DFT results

r2SCAN+rVV10 run on bare Ir(111), O atom (bonded to 3 Ir of the surface; one of 2 alike) of the adsorbed product of the step O2 → O* + O* (O2 dissociates at its O-O bond), coverage 0.98 per nm² (remark: the product may have lower forms) finished: closest O–Ir contact distance to the surface = 2.02 Å, longest O–Ir(surf) bond length = 2.06 Å, height z (z = 0 at the top heavy atom of the adsorbate-free surface) = 1.3 Å